Calculated properties

## Mg₂FeTi₃N₆ (C2/m)
r²SCAN results
maximum local magnetic moment: 3.56 Bohr magnetons
μ_0M: 0.00 T
spin polarization ratio at the Fermi energy (absolute value): 0.00 %
FM stabilisation energy against the most favourable competing order: -6 meV per magnetic atom

## Sr7LuMn8Se8O48 (P1)
r2SCAN+U results
remark: the magnetic order is undecided
maximum local magnetic moment: 3.28 Bohr magnetons
μ_0M: 0.01 T
FM stabilisation energy against the most favourable competing order: -1 meV per magnetic atom

## Mn₃Rh₄PdAgIn₃ (P2₁)
r²SCAN results
maximum local magnetic moment: 4.09 Bohr magnetons
μ_0M: 0.84 T
spin polarization ratio at the Fermi energy (absolute value): 12 %
FM stabilisation energy against the most favourable competing order: 13 meV per magnetic atom

## VAl4 (C2/m)
r²SCAN results
remark: the magnetic order is undecided
maximum local magnetic moment: 0.50 Bohr magnetons
μ_0M: 0.00 T
spin polarization ratio at the Fermi energy (absolute value): 0.00 %
FM stabilisation energy against the most favourable competing order: -1 meV per magnetic atom

## TaNi₄Pb (F4̄3m)
r²SCAN results
maximum local magnetic moment: 0.33 Bohr magnetons
μ_0M: 0.17 T
spin polarization ratio at the Fermi energy (absolute value): 36 %
FM stabilisation energy against the most favourable competing order: 18 meV per magnetic atom

## LiMg₄AlV₄O₁₀ (P1̄)
r2SCAN+U results
maximum local magnetic moment: 2.17 Bohr magnetons
μ_0M: 0.00 T
FM stabilisation energy against the most favourable competing order: -213 meV per magnetic atom

## Co₃NiAs₁₂ (R3̄)
r²SCAN results
remark: the magnetic order is undecided
maximum local magnetic moment: 0.20 Bohr magnetons
μ_0M: 0.03 T
spin polarization ratio at the Fermi energy (absolute value): 21 %
FM stabilisation energy against the most favourable competing order: 2 meV per magnetic atom

## CrMn11P23N (P1)
r²SCAN results
remark: the magnetic order is undecided
maximum local magnetic moment: 2.70 Bohr magnetons
μ_0M: 0.01 T
spin polarization ratio at the Fermi energy (absolute value): 13 %
FM stabilisation energy against the most favourable competing order: -105 meV per magnetic atom